Computed values

When the reaction [C4H9S]* + GaCl3 → Cl* + [C4H9S]GaCl2* at a full inhibitor layer of butanethiol (bound by BuSH → C4H9S* + ½ H2; 5.9 per nm²) on Mo (110), bare (in-plane cell area 1.54 nm²) is calculated with rev-vdW-DF2//r2SCAN+rVV10 (remark: not checked against measurements), the energy of the adsorbed products relative to the separated reactants is -0.84 eV and the reaction energy to the fully separated products, referenced to the separated reactants is 0.98 eV. We ran optB88-vdW//rev-vdW-DF2 on the reaction Al(CH3CH(CH2)CH3)2(CH3O)* → Al(CH3CH(CH2)CH3)(CH3O)* + CH3CH(CH2)CH3* on Al-terminated Al3Ta(110) (remark: this method puts whole depositions too far uphill; a bond is so stretched that an adsorbate may be little more than its pieces) and found that its ΔE_r (each adsorbed species calculated separately) is 0.21 eV. When the reaction OH* + imidazole → N2C3H3* + H2O on amorphous SiO2 surface with an OH density of 4.1 nm⁻² (in-plane cell area 1.45 nm²) is calculated with optB88-vdW//r2SCAN+rVV10 (remark: not checked against measurements; one patch of a glass that a learned potential made; the reference surface relaxed to a lower form; the slab has a lower form), the energy of the adsorbed products relative to the separated reactants is 0.40 eV, the reaction energy to the fully separated products, referenced to the separated reactants is 0.68 eV, the ΔE_rxn (separated reactants → separated products, surface annealed) is 0.44 eV and the desorption energy of the gaseous by-product is 0.29 eV. When the elementary step CH3CH2CH* + * → CH3CH2C* + H* on Al3Ti(110) with Al termination is calculated with RPBE//rev-vdW-DF2 (remark: not checked against measurements), the ΔE_r (each adsorbed species calculated separately) is 0.34 eV. We ran optB88-vdW//rev-vdW-DF2 on the elementary step ScCl* → Sc* + Cl* on the (111) surface of Al3Sc with mixed Al/Sc termination (remark: this method puts whole depositions too far uphill) and found that its ΔE_r (each adsorbed species calculated separately) is 1.01 eV. When the reaction Hf(MeCp)2Me(OMe) → Hf(MeCp)2(OMe)* + Me* (Hf(MeCp)2Me(OMe) = methoxo(methyl)bis(methylcyclopentadienyl)hafnium) at a full inhibitor layer of 3-hexyne (bound by hexyne → C6H9* + ½ H2; 2.7 per nm²) on Cu (111), bare (in-plane cell area 1.48 nm²) is calculated with rev-vdW-DF2//r2SCAN+rVV10 (remark: not checked against measurements; a product has no bond to the surface, and might desorb; the inhibitors move aside, over an unknown barrier), the energy of the adsorbed products relative to the separated reactants is 0.93 eV. When the reaction O-H* + Ru(EtCp)2 → O-Ru(EtCp)* + EtCpH (Ru(EtCp)2 = bis(ethylcyclopentadienyl)ruthenium) at a full inhibitor layer of trimethoxy(propyl)silane (bound by Si(nPr)(OMe)3 + H* → SiC5H13O2* + CH4O; 2.5 per nm²), less one molecule per cell, on amorphous HfO2 surface with an OH density of 6.7 nm⁻² (in-plane cell area 1.19 nm²) is calculated with ωB97M-V//r2SCAN+rVV10 (remark: not checked against measurements; a surface atom is drawn up, over an unknown barrier; one patch of a glass that a learned potential made), the energy of the adsorbed products relative to the separated reactants is 1.91 eV. When the reaction H* + H* → H2(g) (recombinative desorption) at neighbouring atoms of two dimers in one row (Ge-H and Ge-H) on otherwise clean 2×1-reconstructed Ge(001) with the first atom's dimer partner replaced by one C atom (in-plane supercell area 2.56 nm²) is calculated with RPBE//r2SCAN+rVV10 (remark: not checked against measurements), the reaction energy ΔE_r to the isolated products is 0.33 eV. When the bond-breaking step that turns adsorbed CH3N(CH3)CH2CH2NCH3 into adsorbed CH3N(CH3)CH2CHNCH3 plus hydrogen adatom on Ni/Si-terminated NiSi(111) is calculated with rev-vdW-DF2 (remark: not checked against measurements), the ΔE_r (each adsorbed species calculated separately) is -0.43 eV. When the formation of MoO2(HCl)(NH)Cl* from MoO2(NH2)Cl2* on the Mo/N-terminated (001) surface of β-Mo2N is calculated with optB88-vdW//rev-vdW-DF2 (remark: this method puts whole depositions too far uphill), the ΔE_r (each adsorbed species calculated separately) is 1.37 eV. We ran rev-vdW-DF2 on the reaction NCCN* → 2 CN* on Ru(10-15) (remark: not checked against measurements) and found that its ΔE_r (each adsorbed species calculated separately) is -1.91 eV. When the surface reaction AlF* ⟶ Al* + F* on the Al/Ir-terminated IrAl(110) slab is calculated with rev-vdW-DF2 (remark: this method puts whole depositions too far uphill), the ΔE_r (each adsorbed species calculated separately) is 1.61 eV. When the reaction SiHCl3 → SiHCl2* + Cl* (opening one of the surface's Si-Si bonds) on Si(100)-2×1:Cl, with a single Cl on every dimer atom (in-plane cell area 1.18 nm²) is calculated with HSE06-D3(BJ)//r2SCAN+rVV10 (remark: not checked against measurements), the energy of the adsorbed products relative to the separated reactants is 1.62 eV. When the reaction cod* → cyclo[CCH2CH2CHCHCH2CH2CH]* + H* on Ir(211) (cod: 1,5-cyclooctadiene) is calculated with rev-vdW-DF2 (remark: not checked against measurements), the ΔE_r (each adsorbed species calculated separately) is -0.42 eV. When the decomposition of surface-bound CHF2 to surface-bound CF2 and hydrogen adatom on Rh(111) is calculated with r2SCAN+rVV10//rev-vdW-DF2 (remark: not checked against measurements; the slab's lower magnetic state isn't used), the ΔE_r (each adsorbed species calculated separately) is -0.49 eV. When the reaction MoF6 → MoF5* + F* (with further changes of bonds) on bare (001) face of TiSi2 in the C54 structure (Strukturbericht notation) (in-plane cell area 1.57 nm²) is calculated with r2SCAN+rVV10 (remark: not checked against measurements; other bonds change too; the slab has a lower form), the energy of the adsorbed products relative to the separated reactants is -5.34 eV. We ran RPBE//rev-vdW-DF2 on the bond-breaking step that turns adsorbed TiHNF into adsorbed TiNF plus hydrogen adatom on N/Ti-terminated TiN(100) (remark: this method puts whole depositions too far uphill) and found that its ΔE_r (each adsorbed species calculated separately) is 1.19 eV. We ran r2SCAN+rVV10 on the reaction N-H* + Ru(tmm)(CO)3 → N-Ru(CO)3(tmm·H)* (Ru(tmm)(CO)3 = tricarbonyl(trimethylenemethane)ruthenium) at a full inhibitor layer of acetylacetone (enol) (bound by Hacac + NH2* → C5H7O2* + NH3; 3.4 per nm²), less one molecule per cell, on amorphous Si3N4 with surface densities of 4.3 NH2 and 4.3 NH per nm² (in-plane cell area 1.16 nm²) (remark: not checked against measurements; its edge-sharing tetrahedra may be unusually reactive; one patch of a glass that a learned potential made; other bonds change too; the slab has a lower form) and found that its energy of the adsorbed products relative to the separated reactants is 0.81 eV. We ran rev-vdW-DF2 on the reaction Al(dmap)(CH3)* → Al(CH3)* + dmap* on Al/Ni-terminated NiAl(110) (dmap: 1-dimethylamino-2-propoxide) (remark: this method puts whole depositions too far uphill) and found that its ΔE_r (each adsorbed species calculated separately) is 0.76 eV. We ran rev-vdW-DF2 on the reaction Al(iPr-amd)Cl* → AlCl* + iPr-amd* on Al-terminated θ-CuAl2(001) (iPr-amd: N,N'-diisopropylacetamidinate) (remark: this method puts whole depositions too far uphill) and found that its ΔE_r (each adsorbed species calculated separately) is 0.31 eV. When the etch step *WCl4 + *Cl → WCl5(g) (the W is an adatom, and takes Cl from the terrace) on W(110) whose terrace holds 5.3 Cl atoms per nm² (1.13 nm² slab cell) is calculated with r2SCAN+rVV10 (remark: not checked against measurements), the ΔE_rxn (to adsorbed products) is 0.44 eV. When the reaction Ru(tmm)* → Ru* + tmm* on Al-terminated RuAl(100) (tmm: trimethylenemethane) is calculated with optB88-vdW//rev-vdW-DF2 (remark: this method puts whole depositions too far uphill), the ΔE_r (each adsorbed species calculated separately) is -0.08 eV. We ran HSE06-D3(BJ)//r2SCAN+rVV10 with a ωB97M-V cluster correction on the reaction H2(g) + Cl* → H* + HCl(g) (exchange with a surface group; the two bonds swap partners) at a surface Ge atom next to Si on Si(001)-2x1:Cl (in-plane supercell area 2.36 nm²) (remark: not checked against measurements; other bonds change too) and found that its reaction energy with both reactants and products at infinite separation is 0.50 eV, its reaction energy ΔE, separated reactants → adsorbed products (before desorption) is 0.34 eV and its desorption energy of the gaseous product is 0.16 eV. When the surface reaction CH3CH2CH2* → CH3CHCH2* + H* on the Si-terminated MnP-type RhSi(011) surface (axes b < a < c) is calculated with rev-vdW-DF2 (remark: not checked against measurements), the ΔE_r (each adsorbed species calculated separately) is 0.61 eV. We ran optB88-vdW//rev-vdW-DF2 on the elementary step SiHF* + * → SiF* + H* on Mo3Si(110) with Si termination (remark: not checked against measurements) and found that its ΔE_r (each adsorbed species calculated separately) is 0.30 eV. When the splitting of CHCHCH* into C2H2* and CH* on the tetragonal MoSi2(112) surface with silicon as the outermost layer is calculated with r2SCAN+rVV10//rev-vdW-DF2 (remark: not checked against measurements; the surface itself rearranges), the ΔE_r (each adsorbed species calculated separately) is -0.33 eV. We ran RPBE//r2SCAN+rVV10 on the reaction SiHCl(g) → SiHCl* (addition to dangling bonds; the Si atom bridges the two sites) at two neighbouring atoms of a step's edge (bare C and bare C) on otherwise H-covered 4H-SiC(0001) with bilayer steps (2.62 nm² cell) (remark: not checked against measurements) and found that its reaction energy relative to the separated reactants is -2.82 eV. When the reaction Si-O + H2O → Si-OH + H-O of one molecule with one Si-O bond in vitreous Si2N2O (at one Si–O–Si linkage of 120°, 1.63 Å breaking bond selected for a low-energy saddle point, target Si bonded to 3 O and 1 N, leaving O to 2 Si) is calculated with rev-vdW-DF2 on r2SCAN+rVV10 geometries (remark: the same calculation in r2SCAN+rVV10 missed its lab check on reaction energies; a learned potential made the glass; the attacked bond doesn't fully break), the reaction energy relative to the gas-phase molecule and the pristine glass (negative = exothermic) is -0.61 eV. We ran optB88-vdW//rev-vdW-DF2 on the decomposition of adsorbed cyclo[CH(SiH3)CHCHCHCH] into the adsorbates cyclo[CH(SiH2)CHCHCHCH] and H on ScSi(010) terminated by Sc and Si (unit cell with c < a < b) (remark: not checked against measurements; the program warned about an electronic state) and found that its ΔE_r (each adsorbed species calculated separately) is -0.18 eV. When the reaction Ru(EtCp)(NC4H4) → Ru(EtCp)* + NC4H4* (Ru(EtCp)(NC4H4) = (ethylcyclopentadienyl)(pyrrolyl)ruthenium) on Co (0001), bare (in-plane cell area 0.84 nm²) is calculated with RPBE//r2SCAN+rVV10 (remark: not checked against measurements), the energy of the adsorbed products relative to the separated reactants is 0.37 eV. We ran rev-vdW-DF2 on SiH2SiH2* dissociation to 2 SiH2* on the Si termination of CoSi2(111) (remark: not checked against measurements; a bond is so stretched that an adsorbate may be little more than its pieces) and found that its ΔE_r (each adsorbed species calculated separately) is -0.06 eV. We ran rev-vdW-DF2//r2SCAN+rVV10 on the reaction O-H* + Zr(NMe2)4 → O-Zr(NMe2)3* + HNMe2 (Zr(NMe2)4 = tetrakis(dimethylamido)zirconium) on Cu2O(100) with 5.6 bridging OH per nm² (a model of copper's native oxide) (1.43 nm² cell) (remark: not checked against measurements) and found that its energy of the adsorbed products relative to the separated reactants is -1.96 eV, its reaction energy to the fully separated products, referenced to the separated reactants is -1.52 eV and its desorption energy of the gaseous by-product is 0.43 eV.